DFT results

Calculations on Ni at the Σ = 17 (410)[001] symmetric tilt boundary in face-centered cubic Cu (substituting for Cu, 3.79 solute atoms per nm²) with r2SCAN (remark: the solute's site lies off the boundary plane) yield a min. Ni-Cu interatomic distance, d_min of 2.46 angstrom, a QTAIM (Bader) atomic charge of the Ni solute of -0.07 e and a change in grain boundary normal expansion with respect to the clean boundary of -0.04 angstrom.